finite-field PBEsol gives those unreacted O-H bonds that were held in place (5 per cell) around the step O-H* + Hf(MeCp)2Me(OMe) → O-Hf(MeCp)Me(OMe)* + MeCpH on α-cristobalite SiO2(101) with 4.9 single silanols per nm² (1.6 nm² cell) (remark: not checked against measurements; the product may have lower forms; each bond is taken as a local mode) a summed infrared intensity of their stretches (after the step, field normal to the surface) of 37 km/mol.
finite-field PBEsol predicts that those unreacted O-H bonds that were held in place (4 per cell) around the step O-HfCl3* + H2O → O-HfCl2(OH)* + HCl (earlier: HfCl4 binds at O-H and loses Cl as HCl) on HfO₂(1̄11) (monoclinic, hydroxylated, terminal OH 2.3/nm², bridging OH 2.3/nm²) (1.3 nm² cell) (remark: not checked against measurements; each bond is taken as a local mode) has a summed infrared intensity of their stretches (before the step, field normal to the surface) of 86 km/mol.
finite-field PBEsol gives those unreacted Si-H bonds that were held in place (7 per cell) around the step Si-H* + SiMe3(NMe2) → Si-SiMe3* + HNMe2 on H-terminated Si(100)-(2×1) (one H per dimer atom) (1.2 nm² cell) (remark: not checked against measurements; the product may have lower forms; each bond is taken as a local mode) a summed infrared intensity of their stretches (after the step, field normal to the surface) of 79 km/mol.
finite-field PBEsol predicts that those unreacted Ge-H bonds that were held in place (4 per cell) around the step Ge-H* + MoO2Cl2 → Ge-MoO2Cl* + HCl on Ge(111), with one H on each top Ge atom (1.2 nm² cell) (remark: not checked against measurements; the product may have lower forms; each bond is taken as a local mode) has a summed infrared intensity of their stretches (after the step, field normal to the surface) of 47 km/mol.